lithium aluminum antimonide (Li3AlSb2) (#72); r2SCAN shifted to the HSE06 gap; refractive index at long wavelengths 3.18; electronic permittivity 10.1; refractive index at 589 nm 3.96; birefringence at long wavelengths 0.288; birefringence at 589 nm 0.680; onset of direct absorption at 1 per μm 1.67 eV
cesium rubidium titanium chloride (Cs2RbTiCl6) (#12); r2SCAN+U+rVV10; magnetisation 0.036 T
AcCrO4Cl (#12); DFT (r2SCAN); mean Bader charge (Cr) 2.22 e; mean Bader charge (Ac) 2.40 e; mean Bader charge (Cl) -0.75 e; mean Bader charge (O) -0.97 e
potassium cerium scandium selenide (K2CeScSe4) (#10); r2SCAN+rVV10; nearest neighbours (Sc–Se) 2.76 Å; nearest neighbours (Ce–Se) 2.95 Å; nearest neighbours (K–Se) 3.21 Å
cesium actinium tantalum oxide (CsAcTa2O7) (#123); DFT (r2SCAN); volume 16 Å³/atom
YPt2O6 (P-31m); DFT (r2SCAN); states at the Fermi level 0.57 per eV per atom
tungsten manganese boride (W2MnB2) (#127); DFT (r2SCAN); states at the Fermi level per eV per atom of its element (W 5d) 0.44; states at the Fermi level per eV per atom of its element (Mn 3d) 0.57; states at the Fermi level per eV per atom of its element (B 2p) 0.055
Cu-Au-Al compound CuAu6Al3 (#11); DFT (r2SCAN); electrons per atom (filled shells, Cu 3d) 9.8; band centre from the Fermi level (filled shells, Cu 3d) -2.77 eV; electrons per atom (filled shells, Au 5d) 9.7; band centre from the Fermi level (filled shells, Au 5d) -5.11 eV; electrons per atom (filled shells, Al 3p) 2.4; band centre from the Fermi level (filled shells, Al 3p) -4.14 eV
potassium mercury zirconium iodide (K2HgZrI6) (#146); r2SCAN+rVV10; nearest neighbours (Zr–I) 2.86 Å; nearest neighbours (Hg–I) 3.49 Å; nearest neighbours (K–I) 3.50 Å
olivine magnesium manganese silicate; r2SCAN+U; nearest neighbours (Si–O) 1.62 Å; nearest neighbours (Mg–O) 2.07 Å; nearest neighbours (Mn–O) 2.13 Å
NaAcTi2O6 (Imm2); DFT (r2SCAN); electron density of states mass 1.6 m_e; effective density of conduction states at 300 K 5.1e+19 per cm³; distance to the next conduction band 0.00 eV; hole mass 2.3 m_e; hole density of states mass 9.3 m_e; effective density of valence states at 300 K 7.1e+20 per cm³
MnCuSb2 (P-3m1); DFT (r2SCAN); volume 20 Å³/atom
erbium cadmium germanide (Er2CdGe2) (#127); DFT (r2SCAN); resistivity times mean free path along worst axis 39.8 ×10⁻¹⁶ Ω m²
MnGeI4 (#12); r2SCAN+U+rVV10; electron mass within layers 0.33 m_e; electron density of states mass 0.61 m_e; effective density of conduction states at 300 K 1.2e+19 per cm³; distance to the next conduction band of its spin 0.10 eV; hole mass 0.93 m_e; hole mass within layers 0.81 m_e
Sc2Se3 (P-31c); r2SCAN + SOC; valence spin splitting 0.00 meV; valence spin splitting coefficient α 0.00 eV Å; conduction spin splitting 0.00 meV; conduction spin splitting coefficient α 0.00 eV Å
yttrium chromium tungsten oxide (YCrW2O8) (#13); r2SCAN+U; elastic constant (C46) 19.2 GPa
scandium nickel germanide (ScNi9Ge2) (#123); DFT (r2SCAN); absorption of a small sphere in water (400 to 700 nm) 16 μm²/μm³; absorption of a small sphere in water (700 to 1350 nm) 3.0 μm²/μm³
calcium gold germanide (Ca2Au6Ge) (#225); DFT (r2SCAN); mean Bader charge (Ca) 1.50 e; mean Bader charge (Au) -0.61 e; mean Bader charge (Ge) 0.64 e
manganese vanadium oxide (Mn2VO4) (#8); r2SCAN+U; mean Bader charge (Mn) 1.64 e; mean Bader charge (V) 1.96 e; mean Bader charge (O) -1.31 e
hafnium tungstate (#164); r2SCAN + SOC; valence spin splitting 0.00 meV; valence spin splitting coefficient α 0.00 eV Å; conduction spin splitting 0.00 meV; conduction spin splitting coefficient α 0.00 eV Å
In-Sn-Bi compound In5Sn4Bi2 (#12); DFT (r2SCAN); calculated band gap 0.0 eV
U-Pt-Ga compound UPtGa5 (#123); DFT (r2SCAN); bulk modulus 105 GPa
In2SiO5 (#58); DFT (r2SCAN); electron density of states mass 0.35 m_e; effective density of conduction states at 300 K 5.3e+18 per cm³; distance to the next conduction band 2.14 eV; hole mass 4.4 m_e; hole density of states mass 10 m_e; effective density of valence states at 300 K 7.9e+20 per cm³
cubic Laves phase ThIr2; DFT (r2SCAN); bulk modulus 217 GPa
YbPd (Pnma); DFT (r2SCAN); nearest neighbours (Pd–Pd) 2.81 Å; nearest neighbours (Yb–Pd) 2.95 Å
ZrTaMn2Ir2Al2 (#115); DFT (r2SCAN); quadrupole coupling size (Ta) 211 MHz; highest NQR line (Ta) 45.3 MHz; field gradient Vzz (Mn) -2.06 ×10²¹ V/m²; field gradient's asymmetry (Mn) 0.58; quadrupole coupling size (Mn) 16.4 MHz; highest NQR line (Mn) 4.66 MHz
yttrium telluride (Y5Te) (#123); DFT (r2SCAN); unscreened plasma energy of free electrons 1.85 eV; least unscreened plasma energy over polarisations 1.67 eV; lowest plasmon 13.32 eV; sunlight absorbed by an opaque piece 48 %; daylight through a 10 nm film 32 %; width of hyperbolic range 0.00 eV
La7PBr12 (R-3); hybrid DFT (HSE06); calculated band gap 0.2 eV
Ba-Ca-Pd-Ag compound BaCaPdAg (#160); DFT (r2SCAN); mean Bader charge (Ba) 1.18 e; mean Bader charge (Ca) 1.29 e; mean Bader charge (Pd) -1.44 e; mean Bader charge (Ag) -1.02 e
silver magnesium fluoride (Ag6MgF12) (#148); DFT (r2SCAN); resistivity times mean free path along worst axis 128 ×10⁻¹⁶ Ω m²; spin polarisation of current -100 %
La2PdCu4Ge3 (P-4m2); DFT (r2SCAN); interband ε2 (3 eV) 11; interband ε2 (5 eV) 7.4
Ho2Cu(SO4)2(TeO3)2 (P-1); r2SCAN+U; nearest neighbours (S–O) 1.46 Å; nearest neighbours (Te–O) 1.88 Å; nearest neighbours (Cu–O) 1.94 Å; nearest neighbours (Ho–O) 2.25 Å